Calculated properties

Compound & Symmetry & System & Functional & Hole effective mass (harmonic mean over directions) [m_e] \\
\hline
B4SbAs2P & P-42m & - & revPBE & 0.243 \\
zirconium titanium oxide (ZrTiO$_4$) & Cmmm & (001)-plane biaxial strain: +2%, cell clamped out of plane & DFT (PBEsol) & 2.367 \\